Computed values

Within HSE06 under pressure (with r2SCAN+rVV10's cells and pressures), CsCuBr2 in C2/c is found to have a least direct HSE06 gap's slope with the logarithm of the volume of -1.94 eV.
Within HSE06 under pressure (with r2SCAN+rVV10's cells and pressures), cesium hexaiodotellurate(IV) in No. 225 is found to have a least direct HSE06 gap's slope with the logarithm of the volume of 1.51 eV.
PbPdF6 in No. 148 was studied in HSE06 under pressure (with r2SCAN's cells and pressures), where its least direct HSE06 gap's slope with the logarithm of the volume equals 2.03 eV.
strontium nitride chloride in No. 166 was studied in HSE06 under pressure (with r2SCAN's cells and pressures), where its least direct HSE06 gap's slope with the logarithm of the volume equals 2.07 eV.